DFT results

## clean (110) surface of tungsten, reaction [CH3O3S]* + HfCl4 → Cl* + [CH3O3S]HfCl3* at a full inhibitor layer of methanesulfonic acid (bound by MeSO3H → CH3SO3* + ½ H2; 6.1 per nm²), 1.48 nm² supercell
optB88-vdW//r2SCAN+rVV10 results
remark: not checked against measurements
transition-state energy referenced to the reactants at infinite separation: 1.57 eV
activation barrier from the adsorbed state: 2.70 eV

## InGaZnO4 (R3m) with Ti on 11.1% of the In sites (1.4×10²¹ cm⁻³), crystal with Ga and Zn in separate layers, periodic array of neutral dopants, at the undoped r2SCAN lattice, no spin-orbit coupling
r2SCAN results
remark: not checked against measurements; its carriers are neither clearly free nor bound
fraction of the conduction band edge state on titanium: 1.4 %
CB edge exchange splitting (minority spin minus majority spin): 0.014 eV

## the aqueous cleavage of the Si-Cl bond of SiH(SiH3)2-Cl (a cluster model of silicon after a halogen's etch) by F⁻, 3 further explicit waters, etchant at 1 mol/L, an alternative to the lowest path found, associative path
PBE0-D3(BJ)/SMD//B3LYP-D4 results
remark: this method missed its lab check; rough, as a constrained structure stands in for a saddle
maximum Gibbs energy rise from the reactants or any minimum to a later transition state at 25 °C: 38.8 kJ/mol

## ionizing collision of an electron with a free InO(OH) molecule producing In(OH) + O⁺ + 2e
PBE0-D3(BJ)//ωB97X-D3(BJ) results
remark: not checked against measurements
thermochemical threshold E_th(0 K): 16.07 eV

## the asymmetric 61.9° grain boundary (1 -5 5)/(-7 -1 1) (Σ17) in bcc Mo
r2SCAN results
circumradius of the largest empty Delaunay sphere through the nuclei: 2.19 Å

## the aqueous equilibrium [TiO(H2O)5]²⁺ + C2H4O2 ⇌ [TiO(C2H4O2)(H2O)4]²⁺ + H2O, ligand, in any protonation state: acetate
PBE0-D3(BJ)/SMD//B3LYP-D4 with no outer waters results
remark: not checked against measurements, and ωB97M-V/SMD's mean absolute error on binding constants is 8.1 log units
log10(K_eq) at T = 25 °C: -2.7

## Al substituting for Sc at the asymmetric 35.4° grain boundary (1 -4 1)/(-11 -4 5) (Σ27) in L12 Al3Sc, lowest-energy candidate structure, antisites per unit area: 3.76 nm⁻²
r2SCAN + Landauer transport results
remark: this method missed its lab check on pure metals' clean boundaries
specific resistance: 1.74 fΩ m²
electron reflection coefficient R (mean), (1 -4 1) side incidence: 50.4 %
electron reflection coefficient R (mean), (-11 -4 5) side incidence: 49.3 %
specific Landauer conductance (per unit area): 0.2861 ×10¹⁵ S/m²

## supported Mo_6 cluster on a graphene sheet, most stable three-dimensional or standing geometry
r2SCAN+rVV10 results
remark: the program warned about an electronic state
min. d(Mo–Mo), intracluster: 2.35 Å
nearest-neighbour distance to surface C: 2.30 Å
Σq_Bader over the cluster atoms: 1.66 e
m_s of the cluster (Hirshfeld, net): 0.0 μB
adhesion energy of the cluster to the support, without cluster relaxation energy (positive = attractive): 3.87 eV

## antipolar Pbca HfO2 co-doped with 3.12% Al on the cation sublattice and 1.56% F on the anion sublattice, fully relaxed Hf31AlO63F supercell, one special quasi-random structure
PBEsol results
remark: not checked against measurements
pseudocubic lattice parameter, shortest axis: 4.984 Å
second-longest pseudocubic lattice parameter: 5.040 Å
maximum pseudocubic lattice parameter: 5.210 Å

## a-InGaZnO4 obtained at a quenching rate of 3 K ps⁻¹, Ga atom (bonded to 4 O at 1.82 to 1.93 Å), quenched structure 2, no defects
r2SCAN with semicore states results
remark: such values missed their lab check; a learned potential made the glass
⁷¹Ga quadrupole coupling C_Q (eQV_zz/h): 16.9 MHz

## pristine monoclinic HfO2(-111), one impact of a neutral 25 eV H atom, incident along the normal, aimed at a point 0.1 Å from the highest Hf atom, on a line that passes 1.69 Å from O at the top and 0.10 Å from Hf 0.9 Å below the top, slab at 0 K, depths below the host's highest atom, negative above it
r2SCAN molecular dynamics results
remark: one trajectory, not a mean
depth coordinate of the projectile at time 0.1 fs: -2.81 Å
depth coordinate of the projectile at time 1 fs: -2.18 Å
depth coordinate of the projectile at time 1.9 fs: -1.55 Å
depth coordinate of the projectile at time 2.9 fs: -0.92 Å
depth coordinate of the projectile at time 3.8 fs: -0.30 Å
depth coordinate of the projectile at time 4.7 fs: 0.07 Å

## non-crystalline GeO2
DD-PBE0 on r2SCAN+rVV10 cells results
remark: a learned potential made the glass
calculated band gap including tail states: 7.73 eV

## Si(100)-(2×1) surface with every surface dimer terminated by one H per atom, etch step (*Si)Si(OH)3 + H2O(g) → *SiH + Si(OH)4(g) (H2O breaking the last Si-Si back bond; once the site has reacted with 2 H2O), 1.18 nm² surface cell
ωB97M-V//r2SCAN+rVV10 with a CCSD(T) cluster correction results
remark: not checked against measurements
adsorption energy of the unreacted molecule (negative = exothermic): -0.42 eV
ΔE_r from isolated reactants to desorbed products: -1.10 eV
energy of the adsorbed products relative to the separated reactants, before desorption: -1.49 eV
product desorption energy: 0.39 eV

## gas-phase dissociative ionization e⁻ + AlCl(SMe) → Al(SMe)⁺ + Cl + 2 e⁻
PBE0-D3(BJ)//ωB97X-D3(BJ) results
remark: not checked against measurements
thermochemical threshold E_th(0 K): 11.55 eV

## an adlayer of atomic Br on Si-terminated TiSi(210) (axes b < c < a), 0.97 nm² cell
RPBE//rev-vdW-DF2 results
remark: not checked against measurements
E_form per adsorbate (mean, 9.2 nm⁻², Br2(g) reference): -0.94 eV
E_form per adsorbate (mean, 10.3 nm⁻², Br2(g) reference): -0.71 eV

## SiH2Cl2 adsorbed on bare hexagonal La2O3(0001), intact molecule, surface coverage 0.83 nm^-2
r2SCAN+rVV10 results
remark: not checked against measurements; at best metastable, as a reacted form is lower in r2SCAN+rVV10
electronic adsorption energy ΔE_ads, exothermic negative: -1.34 eV